Task: estimate the r2SCAN + a wind-force scattering model result for the vacancy-mediated Al self-diffusion jump in Al$_3$Ni in Pnma, No. 62 (jump from Al Wyckoff position 8d to an equivalent position, length 2.73 Å, displacement [0.16, 0.11, 0.5] in units of the cell vectors) (remark: this method missed its lab check; the calculated sign isn't robust; its sign is often wrong in transition metals).
Answer: electromigration wind-force coefficient K, Z*$_{wind}$ × ρ, with j parallel to the jump vector (negative = force in the direction of electron flow) -18 μΩ-cm and electromigration wind coefficient K, ρ × Z*$_{wind}$, with j ∥ c (negative = force in the direction of electron flow) 13 μΩ-cm

Q: What does RPBE + a wind-force scattering model give for the vacancy-mediated Pt self-diffusion jump in Pt$_2$Si in I4/mmm, No. 139 (migration path of 2.79 Å, initial-to-final site vector (-0.5, 0.5, 0) in crystal coordinates) (remark: the same calculation in r2SCAN missed its lab check; the scattering model may not suit this case; its sign is often wrong in transition metals; the jump passes through an intermediate minimum)?
A: The electromigration wind-force coefficient K, Z*$_{wind}$ × ρ, with j parallel to the jump vector (negative = force in the direction of electron flow) is -121 μΩ-cm.

Q: What does RPBE + a wind-force scattering model give for the jump of one solute Ga atom into a neighboring Rh vacancy in Rh in Fm-3m (2.69 Å jump with fractional vector 0, 0.5, 0.5) (remark: the same calculation in r2SCAN missed its lab check; its sign is often wrong in transition metals)?
A: The electromigration wind-force coefficient K, Z*$_{wind}$ × ρ, with j parallel to the jump vector (negative = force in the direction of electron flow) is 48 μΩ-cm.

Q: What does LAK + a wind-force scattering model give for the vacancy-mediated jump of one Ir solute atom into an adjacent vacant Ru site in Ru in P6$_3$/mmc, No. 194 (migration path of 2.64 Å, initial-to-final site vector (0.33, 0.67, 0.5) in crystal coordinates) (remark: the same calculation in r2SCAN missed its lab check; its sign is often wrong in transition metals)?
A: The electromigration wind-force coefficient K, Z*$_{wind}$ × ρ, with j parallel to the jump vector (negative = force in the direction of electron flow) is 102 μΩ-cm.

Q: What does RPBE + a wind-force scattering model give for the vacancy-mediated jump of one Al solute atom into an adjacent vacant Au site in Au in Fm-3m, No. 225 (migration path of 2.92 Å, initial-to-final site vector (0, 0.5, 0.5) in crystal coordinates) (remark: the same calculation in r2SCAN missed its lab check)?
A: The electromigration wind-force coefficient K, Z*$_{wind}$ × ρ, with j parallel to the jump vector (negative = force in the direction of electron flow) is -151 μΩ-cm.

Task: estimate the r2SCAN + a wind-force scattering model result for the vacancy-mediated Zr self-diffusion jump in ZrAl in Cmcm, No. 63 (migration path of 3.36 Å, initial-to-final site vector (0.5, -0.18, 0.5) in crystal coordinates) (remark: this method missed its lab check; its sign is often wrong in transition metals).
Answer: electromigration wind-force coefficient K, Z*$_{wind}$ × ρ, with j parallel to the jump vector (negative = force in the direction of electron flow) 154 μΩ-cm, K (= Z$_{wind}$·ρ, j ∥ a, negative along the electron flow) 227 μΩ-cm, electron-wind coefficient K = Z*$_{wind}$ ρ for current along b (negative for a push along the electron flow) 34 μΩ-cm and electromigration wind coefficient K, ρ × Z*$_{wind}$, with j ∥ c (negative = force in the direction of electron flow) 211 μΩ-cm

Q: What does LAK + a wind-force scattering model give for the vacancy-mediated Ni self-diffusion jump in Ni$_5$Al$_3$ in Cmmm, No. 65 (4e → 4h migration on the Ni sublattice, jump length 2.64 Å, Δr = (0.03, -0.25, 0.5) in reduced coordinates, lattice parameter a smaller than b) (remark: the same calculation in r2SCAN missed its lab check; its sign is often wrong in transition metals)?
A: The electromigration wind-force coefficient K, Z*$_{wind}$ × ρ, with j parallel to the jump vector (negative = force in the direction of electron flow) is -55 μΩ-cm.

Q: What does LAK + a wind-force scattering model give for the vacancy-mediated Si self-diffusion jump in IrSi in Pnma, No. 62 (migration path of 2.71 Å, initial-to-final site vector (-0.36, -0.5, -0.13) in crystal coordinates) (remark: the same calculation in r2SCAN missed its lab check; the crystal distorts easily, so it may depend on the cell; may depend on the cell's size; its sign is often wrong in transition metals)?
A: The electromigration wind-force coefficient K, Z*$_{wind}$ × ρ, with j parallel to the jump vector (negative = force in the direction of electron flow) is 404 μΩ-cm.

Task: estimate the RPBE + a wind-force scattering model result for the jump of one solute Zn atom into a neighboring Mo vacancy in Mo in Im-3m (2.73 Å jump with fractional vector 0.5, 0.5, 0.5) (remark: the same calculation in r2SCAN missed its lab check; the calculated sign isn't robust; its sign is often wrong in transition metals).
Answer: electromigration wind-force coefficient K, Z*$_{wind}$ × ρ, with j parallel to the jump vector (negative = force in the direction of electron flow) 11 μΩ-cm

Q: What does RPBE + a wind-force scattering model give for the vacancy-mediated jump of one Sb solute atom into an adjacent vacant Ir site in Ir in Fm-3m, No. 225 (migration path of 2.72 Å, initial-to-final site vector (0, 0.5, 0.5) in crystal coordinates) (remark: the same calculation in r2SCAN missed its lab check; its sign is often wrong in transition metals)?
A: The electromigration wind-force coefficient K, Z*$_{wind}$ × ρ, with j parallel to the jump vector (negative = force in the direction of electron flow) is 80 μΩ-cm.

Task: estimate the LAK + a wind-force scattering model result for the vacancy-mediated Hf self-diffusion jump in HfSi$_2$ in Cmcm, No. 63 (migration path of 3.58 Å, initial-to-final site vector (0, -0.21, -0.5) in crystal coordinates) (remark: the same calculation in r2SCAN missed its lab check; another atom leaves its site on the way; its sign is often wrong in transition metals).
Answer: electromigration wind-force coefficient K, Z*$_{wind}$ × ρ, with j parallel to the jump vector (negative = force in the direction of electron flow) 23 μΩ-cm

Task: estimate the LAK + a wind-force scattering model result for the vacancy-mediated Pd self-diffusion jump in Pd$_2$Si in P-62m, No. 189 (migration path within the Pd 3f sublattice, length 2.97 Å, fractional vector [0.26, -0.26, 0]) (remark: the same calculation in r2SCAN missed its lab check; the crystal distorts easily, so it may depend on the cell; may depend on the cell's size; its sign is often wrong in transition metals).
Answer: electromigration wind-force coefficient K, Z*$_{wind}$ × ρ, with j parallel to the jump vector (negative = force in the direction of electron flow) -140 μΩ-cm

Task: estimate the PBEsol + a wind-force scattering model result for the vacancy-mediated Co self-diffusion jump in CoSi$_2$ in Fm-3m, No. 225 (migration path of 3.76 Å, initial-to-final site vector (0, 0.5, 0.5) in crystal coordinates) (remark: the same calculation in r2SCAN missed its lab check; its sign is often wrong in transition metals; the jump passes through an intermediate minimum).
Answer: electromigration wind-force coefficient K, Z*$_{wind}$ × ρ, with j parallel to the jump vector (negative = force in the direction of electron flow) -529 μΩ-cm

Task: estimate the r2SCAN + a wind-force scattering model result for the vacancy-mediated Rh self-diffusion jump in RhSi in Pnma, No. 62 (migration path of 2.84 Å, initial-to-final site vector (-0.5, 0, -0.1) in crystal coordinates) (remark: this method missed its lab check; may be far off, as the crystal has few carriers; the calculated sign isn't robust; its sign is often wrong in transition metals).
Answer: electromigration wind-force coefficient K, Z*$_{wind}$ × ρ, with j parallel to the jump vector (negative = force in the direction of electron flow) -13 μΩ-cm and K (= Z$_{wind}$·ρ, j ∥ a, negative along the electron flow) -90 μΩ-cm

Task: estimate the RPBE + a wind-force scattering model result for the vacancy-mediated Al self-diffusion jump in Zr$_4$Al$_3$ in P6/mmm, No. 191 (migration path of 2.72 Å, initial-to-final site vector (0.5, 0.5, 0) in crystal coordinates) (remark: the same calculation in r2SCAN missed its lab check; its sign is often wrong in transition metals).
Answer: electromigration wind-force coefficient K, Z*$_{wind}$ × ρ, with j parallel to the jump vector (negative = force in the direction of electron flow) 24 μΩ-cm

Q: What does LAK + a wind-force scattering model give for the vacancy-mediated Hf self-diffusion jump in Hf$_2$Si in I4/mcm, No. 140 (migration path of 3.11 Å, initial-to-final site vector (0.19, -0.19, -0.5) in crystal coordinates) (remark: the same calculation in r2SCAN missed its lab check; its sign is often wrong in transition metals)?
A: The electromigration wind-force coefficient K, Z*$_{wind}$ × ρ, with j parallel to the jump vector (negative = force in the direction of electron flow) is 330 μΩ-cm.

Task: estimate the r2SCAN + a wind-force scattering model result for the vacancy-mediated W self-diffusion jump in WSi$_2$ in I4/mmm, No. 139 (migration path of 3.21 Å, initial-to-final site vector (0, -1, 0) in crystal coordinates) (remark: this method missed its lab check; the scattering model may not suit this case; its sign is often wrong in transition metals).
Answer: electromigration wind-force coefficient K, Z*$_{wind}$ × ρ, with j parallel to the jump vector (negative = force in the direction of electron flow) -2790 μΩ-cm

Q: What does PBEsol + a wind-force scattering model give for the vacancy-mediated Al self-diffusion jump in HfAl in Cmcm, No. 63 (migration path of 4.27 Å, initial-to-final site vector (0, 0, 1) in crystal coordinates) (remark: the same calculation in r2SCAN missed its lab check; another atom leaves its site on the way; its sign is often wrong in transition metals)?
A: The electromigration wind-force coefficient K, Z*$_{wind}$ × ρ, with j parallel to the jump vector (negative = force in the direction of electron flow) is -61 μΩ-cm.

Task: estimate the r2SCAN + a wind-force scattering model result for the jump of one solute Pd atom into a neighboring Cu vacancy in Cu in Fm-3m (2.53 Å jump with fractional vector 0, 0.5, 0.5) (remark: this method missed its lab check).
Answer: electromigration wind-force coefficient K, Z*$_{wind}$ × ρ, with j parallel to the jump vector (negative = force in the direction of electron flow) -120 μΩ-cm

Q: What does r2SCAN + a wind-force scattering model give for the vacancy-mediated Ni self-diffusion jump in Ni$_2$Al$_3$ in P-3m1, No. 164 (migration path of 4.15 Å, initial-to-final site vector (0.33, 0.67, 0.71) in crystal coordinates) (remark: this method missed its lab check; its sign is often wrong in transition metals; the jump passes through an intermediate minimum)?
A: The electromigration wind-force coefficient K, Z*$_{wind}$ × ρ, with j parallel to the jump vector (negative = force in the direction of electron flow) is -294 μΩ-cm, the electromigration wind coefficient K, ρ × Z*$_{wind}$, with j ∥ c (negative = force in the direction of electron flow) is -242 μΩ-cm and the electron-wind coefficient K, wind effective charge times resistivity, for current perpendicular to c (negative for a force along the electron flow) is -409 μΩ-cm.

Q: What does PBEsol + a wind-force scattering model give for the vacancy-mediated jump of one Sn solute atom into an adjacent vacant W site in W in Im-3m, No. 229 (migration path of 2.74 Å, initial-to-final site vector (0.5, 0.5, 0.5) in crystal coordinates) (remark: the same calculation in r2SCAN missed its lab check; its sign is often wrong in transition metals)?
A: The electromigration wind-force coefficient K, Z*$_{wind}$ × ρ, with j parallel to the jump vector (negative = force in the direction of electron flow) is 43 μΩ-cm.

Task: estimate the PBEsol + a wind-force scattering model result for the vacancy-mediated jump of one Cu solute atom into an adjacent vacant Ag site in Ag in Fm-3m, No. 225 (migration path of 2.9 Å, initial-to-final site vector (0, 0.5, 0.5) in crystal coordinates) (remark: the same calculation in r2SCAN missed its lab check).
Answer: electromigration wind-force coefficient K, Z*$_{wind}$ × ρ, with j parallel to the jump vector (negative = force in the direction of electron flow) -81 μΩ-cm

Q: What does RPBE + a wind-force scattering model give for the vacancy-mediated Ni self-diffusion jump in Ni$_2$Si in Pnma, No. 62 (2.54 Å hop, Δr = (-0.5, 0, -0.09) in fractional coordinates, from the Ni 4c site (NN Si, 2.32 Å) to a symmetry-equivalent site) (remark: the same calculation in r2SCAN missed its lab check; its sign is often wrong in transition metals)?
A: The electromigration wind-force coefficient K, Z*$_{wind}$ × ρ, with j parallel to the jump vector (negative = force in the direction of electron flow) is -170 μΩ-cm.

Q: What does LAK + a wind-force scattering model give for the jump of one host Mo atom into a neighboring Mo vacancy in Mo3Al in Pm-3n (3.03 Å jump with fractional vector -0.25, 0.5, -0.25) (remark: the same calculation in r2SCAN missed its lab check; its sign is often wrong in transition metals)?
A: The electromigration wind-force coefficient K, Z*$_{wind}$ × ρ, with j parallel to the jump vector (negative = force in the direction of electron flow) is -148 μΩ-cm.

Task: estimate the LAK + a wind-force scattering model result for the vacancy-mediated Si self-diffusion jump in NiSi in Pnma, No. 62 (migration path of 2.64 Å, initial-to-final site vector (-0.36, -0.5, -0.17) in crystal coordinates) (remark: the same calculation in r2SCAN missed its lab check; its sign is often wrong in transition metals).
Answer: electromigration wind-force coefficient K, Z*$_{wind}$ × ρ, with j parallel to the jump vector (negative = force in the direction of electron flow) -83 μΩ-cm

Q: What does RPBE + a wind-force scattering model give for the jump of one host Al atom into a neighboring Al vacancy in Al2Ti in Cmmm (2.71 Å jump with fractional vector 0.5, -0.15, 0, from the 4j Al site to an equivalent one, with the a axis shorter than b) (remark: the same calculation in r2SCAN missed its lab check; the scattering model may not suit this case; its sign is often wrong in transition metals)?
A: The electromigration wind-force coefficient K, Z*$_{wind}$ × ρ, with j parallel to the jump vector (negative = force in the direction of electron flow) is 34 μΩ-cm.

Q: What does PBEsol + a wind-force scattering model give for the vacancy-mediated Al self-diffusion jump in Al$_8$Mo$_3$ in C2/m, No. 12 (Al(4i) → equivalent Al site, each with nearest neighbor Al at 2.65 Å, jump distance 2.65 Å, fractional displacement (-0.04, -0.5, 0.18), cell angle β = 101°) (remark: the same calculation in r2SCAN missed its lab check; the scattering model may not suit this case; may be far off, as the crystal has few carriers; the calculated sign isn't robust; its sign is often wrong in transition metals)?
A: The electromigration wind-force coefficient K, Z*$_{wind}$ × ρ, with j parallel to the jump vector (negative = force in the direction of electron flow) is -379 μΩ-cm.

Q: What does PBEsol + a wind-force scattering model give for the vacancy-mediated Ti self-diffusion jump in TiAl in P4/mmm, No. 123 (migration path of 2.81 Å, initial-to-final site vector (1, 0, 0) in crystal coordinates) (remark: the same calculation in r2SCAN missed its lab check; the scattering model may not suit this case; not relaxed in its magnetic state; its sign is often wrong in transition metals)?
A: The electromigration wind-force coefficient K, Z*$_{wind}$ × ρ, with j parallel to the jump vector (negative = force in the direction of electron flow) is -56 μΩ-cm.

Task: estimate the LAK + a wind-force scattering model result for the vacancy-mediated Si self-diffusion jump in ZrSi$_2$ in Cmcm, No. 63 (Si(4c) → Si(4c), d = 3.47 Å, jump vector (0, 0.2, -0.5) in units of a, b, c, shortest Si-Si distance 2.39 Å at the initial site and 2.60 Å at the final site, Si being the nearest neighbor at both) (remark: the same calculation in r2SCAN missed its lab check; the scattering model may not suit this case; its sign is often wrong in transition metals).
Answer: electromigration wind-force coefficient K, Z*$_{wind}$ × ρ, with j parallel to the jump vector (negative = force in the direction of electron flow) -33 μΩ-cm

Task: estimate the PBEsol + a wind-force scattering model result for the vacancy-mediated Ru self-diffusion jump in Ru$_2$Si in Pnma, No. 62 (2.76 Å hop, Δr = (-0.18, -0.5, -0.22) in fractional coordinates, Ru 4c site (NN Si, 2.45 Å) → Ru 4c site (NN Si, 2.44 Å)) (remark: the same calculation in r2SCAN missed its lab check; its sign is often wrong in transition metals).
Answer: electromigration wind-force coefficient K, Z*$_{wind}$ × ρ, with j parallel to the jump vector (negative = force in the direction of electron flow) 40 μΩ-cm

Q: What does PBEsol + a wind-force scattering model give for the jump of one host Ta atom into a neighboring Ta vacancy in Ta2Si in I4/mcm (3.23 Å jump with fractional vector 0, -0.33, 0.5) (remark: the same calculation in r2SCAN missed its lab check; its sign is often wrong in transition metals)?
A: The electromigration wind-force coefficient K, Z*$_{wind}$ × ρ, with j parallel to the jump vector (negative = force in the direction of electron flow) is -120 μΩ-cm.

Task: estimate the PBEsol + a wind-force scattering model result for the vacancy-mediated jump of one Re solute atom into an adjacent vacant Nb site in Nb in Im-3m, No. 229 (migration path of 2.86 Å, initial-to-final site vector (0.5, 0.5, 0.5) in crystal coordinates) (remark: the same calculation in r2SCAN missed its lab check; its sign is often wrong in transition metals).
Answer: electromigration wind-force coefficient K, Z*$_{wind}$ × ρ, with j parallel to the jump vector (negative = force in the direction of electron flow) 95 μΩ-cm